Calculated properties

Al<sub>2</sub>SbBi, (110) film, approximately 9 Å thick, with P on the outermost Bi sites by GGA-PBEsol => ionization energy 4.9 eV
(0001)-oriented A-type Pu<sub>2</sub>O<sub>3</sub> surface, 11.7-Å-thick slab by LDA+U => net moment 2.0 μB/atom
SnInBaH in P3m1, Ge atom occupying an In lattice site (Ge<sub>In</sub>), 1 out of 9 by optB88-vdW (remark: doubtful: it includes the strain energy of another functional's geometry) => substitution energy 0.4 eV
Ca2Cu4SiGe in P-3m1, (10-10) surface, 3.5 Å film by HSE => density of states within about 0.2 eV of the Fermi level 0.279 states/eV per atom
Nb6PtGa in I4/mmm by r²SCAN => volume 17 Å³/atom
SrMoNiP2 in I-4m2, (100) surface, 5.8 Å film by HSE => calculated band gap 0.0 eV
HfPd14Ag in P4/mmm by r²SCAN => lattice constant a 5.584 Å, lattice constant c 7.843 Å
MnSe in I-4m2, Cu atom occupying a Mn lattice site (Cu<sub>Mn</sub>), 1 out of 16 by GGA-PBEsol (remark: doubtful: the moment doesn't fit the electron count, so bands are partly filled on this k-mesh) => net spin moment of the cell 4.224 μB, largest spin moment on one atom 3.996 μB
(100)-oriented CoMgGe surface in P4/nmm, 5.8-Å-thick slab by r2SCAN+rVV10 => calculated band gap 0.0 eV
Y2Pt6Si in C2/m, (110) surface, 9.5 Å film by vdW-DF3-opt1 (remark: doubtful: it includes the strain energy of another functional's geometry) => surface energy 2.0 J/m2
Si<sub>15</sub>Cl in Cm, mid pair by SevenNet-0 (machine-learned potential) (remark: doubtful) => interaction energy of the pair (negative for attraction) -1.329 eV
(010)-oriented InRh<sub>2</sub>Y<sub>2</sub> surface in Immm, 11.6-Å-thick slab by vdW-DF3-opt1 => work function 3.9 eV
Ag2SrGeSi in No. 107 by vdW-DF-cx => density of states within about 0.4 eV of the Fermi level 0.318 states/eV per atom
BaPtZnIn in R3m, (11-20) surface, 6.7 Å film by GGA-PBEsol => calculated band gap 0.0 eV
VZr<sub>2</sub>C in P6<sub>3</sub>/mmc by r2SCAN+D3(BJ)-ATM => calculated band gap 0.0 eV
t-HfO<sub>2</sub>, Fe atom occupying a Hf lattice site (Fe<sub>Hf</sub>), 12.5% Fe substitution by HSE => calculated widest gap near the Fermi level 2.236 eV, calculated gap between filled and empty levels 1.406 eV, net spin moment of the cell 4 μB, largest spin moment on one atom 3.531 μB; vs expt.: undoped HfO2 (phase not stated): band gap = 5.9 eV
ordered Zn<sub>0.75</sub>Cd<sub>0.25</sub>GeN<sub>2</sub> in P1 by GGA-PBEsol => mean electron mass 0.17 m_e
(001)-oriented InNiCoSb surface in P2<sub>1</sub>, 15.3-Å-thick slab by r²SCAN => density of states within about 0.2 eV of the Fermi level 0.586 states/eV per atom
Rb2RuI6 in Fm-3m, (111) surface, 6.4 Å film by GGA-PBEsol => surface energy 0.1 J/m2
HfSeHBr, sheet by EV93 (remark: doubtful) => electron affinity 3.4 eV
(0001)-oriented Zr<sub>4</sub>Mg<sub>3</sub> surface in P6<sub>3</sub>/m, 9.9-Å-thick slab by r2SCAN+rVV10 => calculated band gap 0.0 eV
NbS<sub>2</sub>, Bi atom occupying a Nb lattice site (Bi<sub>Nb</sub>) in a sheet, 1 out of 12 by GFN1-xTB (tight binding) => density of states within about 0.4 eV of the Fermi level 0.718 states/eV per atom
CuGeO<sub>3</sub> in C2/m, sheet, 2-layer by rVV10 (remark: not the ground state) => largest spin moment on one atom 0.618 μB
Ge9Si2C in P3m1 by GGA-PBEsol => density of states within about 0.4 eV of the Fermi level 0.118 states/eV per atom
Cu<sub>3</sub>FeO<sub>6</sub> in Cmmm, N atom occupying an O lattice site (N<sub>O</sub>) (4-fold site), 1 out of 18 by BEEF-vdW (remark: not the ground state) => density of states within about 0.4 eV of the Fermi level 0.553 states/eV per atom, spin polarisation near the Fermi level 5.88 %, net spin moment of the cell 6.731 μB, largest spin moment on one atom 3.075 μB
Ag<sub>5</sub>Se in P-62m, neutral missing Se atom (V<sub>Se</sub>), 36-atom supercell by r²SCAN => mean outward shift of the defect site's first shell of neighbours -0.077 Å, largest shift of a host atom 0.105 Å
ordered W<sub>0.5</sub>Mo<sub>0.5</sub>S<sub>0.5</sub>Te<sub>1.5</sub> in P3m1, Sb atom occupying a S lattice site (Sb<sub>S</sub>) (next to 3 Mo), 1 out of 6 by HSE (remark: doubtful: it includes the strain energy of another functional's geometry) => substitution energy 1.7 eV
Mo<sub>2</sub>WTiSe<sub>4</sub>Te<sub>4</sub> in Cm by r2SCAN+D3(BJ) => calculated band gap 0.0 eV
TlPbCsBr<sub>6</sub> in P312 by GGA-PBEsol => mean electron mass 1.21 m_e
Ga<sub>9</sub>Pt<sub>2</sub>Ca<sub>3</sub> in C2/m, neutral missing Ca atom (V<sub>Ca</sub>) (12-fold site), 28-atom supercell by HSE => density of states within about 0.4 eV of the Fermi level 0.258 states/eV per atom
Li<sub>4</sub>TeO<sub>5</sub> in P-1, F atom occupying an O lattice site (F<sub>O</sub>) (site 5 of 5), 1 out of 20 by PBEsol+D3(BJ) => net spin moment of the cell 0.998 μB, largest spin moment on one atom 0.225 μB
ordered Ge<sub>0.0625</sub>Si<sub>0.9375</sub> in R3 by GFN1-xTB (tight binding) => density of states within about 0.4 eV of the Fermi level 0.232 states/eV per atom